A self-supporting film (orientation (110), thickness 0.99 nm) of copper dialuminide (CuAl2) (space group I4/mcm) (atomic layers: 9, termination: Al on both faces, as-cut spacing to next Al layer: 1.35 Å, adsorbate: ordered Cl on top face, coverage: 4.9 atoms/nm²) was studied in PBEsol on rescaled r2SCAN geometries (remark: not checked against measurements), where its adsorption energy per Cl atom (against ½ Cl2, negative if bound, without zero-point energy) equals -2.44 eV.